Computed values

## La3CoBi intermetallic (I4/mcm, tetragonal)
r2SCAN+rVV10 results
mean Bader charge (La): 1.04 e
mean Bader charge (Co): -1.37 e
mean Bader charge (Bi): -1.76 e

## silver gold telluride Ag2AuTe3 (Immm, orthorhombic)
r²SCAN results
mean Bader charge (Ag): 0.19 e
mean Bader charge (Au): -0.18 e
mean Bader charge (Te): -0.07 e

## Y5Fe2Ag intermetallic (I4/mcm, tetragonal)
r²SCAN results
mean Bader charge (Y): 1.26 e
mean Bader charge (Fe): -1.97 e
mean Bader charge (Ag): -2.37 e

## europium palladium copper phosphide EuPdCuP2 (I-4m2, tetragonal)
r²SCAN results
mean Bader charge (Eu): 1.39 e
mean Bader charge (Pd): -0.31 e
mean Bader charge (Cu): 0.25 e
mean Bader charge (P): -0.66 e

## cesium lead manganese chloride CsPbMnCl6 (P1, triclinic)
r2SCAN+U+rVV10 results
mean Bader charge (Cs): 0.87 e
mean Bader charge (Pb): 1.33 e
mean Bader charge (Mn): 1.60 e
mean Bader charge (Cl): -0.64 e

## thallium molybdenum fluoride Tl3MoF7 (Cm, monoclinic)
r2SCAN+U results
mean Bader charge (Tl): 0.89 e
mean Bader charge (Mo): 2.61 e
mean Bader charge (F): -0.75 e

## calcium copper germanide CaCu2Ge (P63/mmc, hexagonal)
r²SCAN results
mean Bader charge (Ca): 1.41 e
mean Bader charge (Cu): -0.39 e
mean Bader charge (Ge): -0.62 e

## strontium tin sulfide Sr5SnS6 (C2/m, monoclinic)
r2SCAN+rVV10 results
mean Bader charge (Sr): 1.52 e
mean Bader charge (Sn): 1.05 e
mean Bader charge (S): -1.44 e

## MgCu5Ge2 (P4/mmm)
r²SCAN results
mean Bader charge (Mg): 1.61 e
mean Bader charge (Cu): -0.13 e
mean Bader charge (Ge): -0.49 e

## hafnium palladium nitride Hf3Pd2N (Cmmm, orthorhombic)
r²SCAN results
mean Bader charge (Hf): 1.52 e
mean Bader charge (Pd): -1.29 e
mean Bader charge (N): -1.98 e

## SbPOF8 (P21/c, monoclinic)
r2SCAN+rVV10 results
mean Bader charge (Sb): 3.40 e
mean Bader charge (P): 3.99 e
mean Bader charge (O): -1.49 e
mean Bader charge (F): -0.74 e

## barium vanadium sulfide BaVS3 (Cc, monoclinic)
r²SCAN results
mean Bader charge (Ba): 1.55 e
mean Bader charge (V): 1.57 e
mean Bader charge (S): -1.04 e

## Cu5AgAu6 intermetallic (Immm, orthorhombic)
r²SCAN results
mean Bader charge (Cu): 0.36 e
mean Bader charge (Ag): 0.18 e
mean Bader charge (Au): -0.33 e

## C10H13IO5S (P-1, triclinic)
r2SCAN+rVV10 results
mean Bader charge (C): 0.12 e
mean Bader charge (H): 0.09 e
mean Bader charge (O): -1.19 e
mean Bader charge (S): 1.24 e
mean Bader charge (I): 2.30 e

## Ag5Cr2F12 (C2/m)
r2SCAN+U results
mean Bader charge (Ag): 0.90 e
mean Bader charge (Cr): 2.04 e
mean Bader charge (F): -0.71 e

## rubidium potassium uranium telluride Rb2KUTe4 (P2/m, monoclinic)
r2SCAN+rVV10 results
mean Bader charge (Rb): 0.78 e
mean Bader charge (K): 0.77 e
mean Bader charge (U): 1.79 e
mean Bader charge (Te): -1.03 e